one-shot HSE06 on r²SCAN+rVV10 orbitals and geometries gives an isolated slab with 6 metal-atom layers built from bulk P42/nmc HfO2 in the (001) orientation (clean slab, indexed to a 3.6 × 3.6 × 5.2 Å bulk cell) (remark: this method missed its lab check; the k-mesh can miss a band edge) an ionization energy (IE) from the bulk VBM to the mean vacuum level of the two faces of 9.02 eV.

one-shot HSE06 on r²SCAN+rVV10 orbitals and geometries predicts that a slab model of the orthorhombic Pca21 ZrO2 (001) surface (free-standing, 6 cation layers) (bulk P ∥ c, 2 H2O/face taken up in a 27 Å² cell, P+ and P− faces as cut) (remark: not checked against measurements; the film left that phase as it relaxed, and what it became depends on the search; sensitive to the arrangement of H; the k-mesh can miss a band edge) has an ionization potential of the positively poled surface of 5.98 eV, an IE of the P⁻ face of 6.32 eV, an electron affinity χ of the positively poled surface of 0.50 eV, a depth of the conduction band minimum below the vacuum level of the negative polar face of 0.84 eV and a calculated VBM–CBM gap (counting any surface states) of 5.5 eV.

one-shot HSE06 on r²SCAN+rVV10 orbitals and geometries gives a free-standing (-101) film of 8 cation layers cut from monoclinic (P21/c) Hf0.5Zr0.5O2 (Hf and Zr in alternate planes, at +3% biaxial strain, bare) (remark: not checked against measurements; the k-mesh can miss a band edge) an ionisation energy I (mean of top and bottom faces) of 7.29 eV, a mean electron affinity of the two faces of 1.54 eV and a calculated VBM–CBM gap (counting any surface states) of 5.7 eV.

HSE06 on r²SCAN+rVV10 geometries predicts that a free-standing (110) film of 3 cation layers cut from rutile (P42/mnm) TiO2 (bare) (remark: this method missed its lab check; the k-mesh can miss a band edge) has an ionization energy (IE) from the bulk VBM to the mean vacuum level of the two faces of 8.41 eV.

one-shot HSE06 on r²SCAN+rVV10 orbitals and geometries predicts that a free-standing (101) film of 7 cation layers cut from rutile (P42/mnm) SnO2 (bare) (remark: not checked against measurements; the k-mesh can miss a band edge) has an ionisation energy I (mean of top and bottom faces) of 8.39 eV.

one-shot HSE06 on r²SCAN+rVV10 orbitals and geometries predicts that an unsupported monoclinic θ-Al2O3(001) film (C2/m, 6 cation layers) (2 HF adsorbed per side per 34 Å², (2×1) surface unit cell, indices of the 11.8 × 2.9 × 5.6 Å bulk cell) (remark: this method missed its lab check; sensitive to the arrangement of H; the k-mesh can miss a band edge) has an ionization energy (IE) from the bulk VBM to the mean vacuum level of the two faces of 9.07 eV.

one-shot HSE06 on r²SCAN+rVV10 orbitals and geometries gives a (0001) slab in vacuum with 7 cation layers cleaved from bulk wurtzite AlN (space group P6_3mc) (adsorption of OH⁻ at the positive polar face and H⁺ at the opposite face, each at an areal density of 3 per 33 Å², 2×2 cell) (remark: this method missed its lab check; sensitive to the arrangement of H; the k-mesh can miss a band edge) an ionisation energy I from bulk E_v at the surface with positive bound charge of 6.57 eV and a bulk-referenced ionization potential of the negatively polarized surface of 4.69 eV.

one-shot HSE06 on r²SCAN+rVV10 orbitals and geometries predicts that a free-standing (110) film of 5 cation layers cut from zinc blende (F-43m) ZnO (indexed on a 4.5 × 4.5 × 4.5 Å cell, bare) (remark: not checked against measurements; the k-mesh can miss a band edge) has an ionisation energy I (mean of top and bottom faces) of 7.15 eV, a mean electron affinity of the two faces of 4.25 eV and a calculated VBM–CBM gap (counting any surface states) of 2.9 eV.